First-principles data

hydroxylated (101) surface of α-cristobalite SiO2, 4.9 OH nm⁻², all single silanols, reaction O-TaCl4* + ZnEt2 → O-TaEtCl3* + ZnEtCl (ligand swap with a co-reactant; following O-H* + TaCl5 → O-TaCl4* + HCl; the grafted Ta is bonded to one O and one OH of the surface), periodic surface cell, 1.63 nm² by HSE06-D3(BJ)//r2SCAN+rVV10 (remark: not checked against measurements) → adsorption energy of the reactant before it reacts (negative values mean binding) -0.71 eV, ΔE_rxn from the separated reactants to the separated products -0.32 eV, energy change from the separated reactants to the separated products, at the energetically preferred site found -0.41 eV, reaction energy ΔE, separated reactants → adsorbed products (before desorption) -1.11 eV, energy required to desorb the gaseous product 0.79 eV
stepped Si(001)-(2×1) with nonrebonded SB steps, H-terminated except at the reaction site, reaction SiH3CH3(g) → SiH2CH3* + H* (dissociative adsorption) at two neighbouring atoms of a step's edge (bare Si and bare Si), periodic surface cell, 4.73 nm² by RPBE//r2SCAN+rVV10 (remark: not checked against measurements) → adsorption energy of the reactant before it reacts (negative values mean binding) 0.29 eV, ΔE_rxn from the separated reactants to the product -1.64 eV
β-Si3N4(0001) with 6.0 NH2 and 6.0 NH per nm², etch step (*N)2(*NH)Si(OH) + HF(g) → (*N)(*NH)SiF(OH) + *NH (HF breaking the Si-N back bond (to *N)), 1.50 nm² cell by HSE06-D3(BJ)//r2SCAN+rVV10 with a CCSD(T) cluster correction (remark: not checked against measurements) → ΔE_ads prior to reaction (< 0 when bound) -0.65 eV, reaction energy ΔE_r (product relative to isolated reactants) 0.22 eV
Si0.5Ge0.5(100)-(2×1), with one Cl on each dimer atom, etch step (*Ge)2(*SiCl)GeCl + Cl2(g) → (*Ge)2GeCl2 + *SiCl2 (Cl2 breaking the Ge-Si dimer bond), at the Ge that starts bonded to Cl at 2.16, Ge at 2.44, Ge at 2.45 and Si at 2.47 Å, whose 2.47 Å bond breaks, 1.22 nm² cell by r2SCAN+rVV10 (remark: not checked against measurements; one random arrangement of the alloy) → ΔE_ads prior to reaction (< 0 when bound) -0.20 eV, reaction energy ΔE_r (product relative to isolated reactants) -1.75 eV, reaction energy at the most favourable site found (product relative to separated reactants) -1.84 eV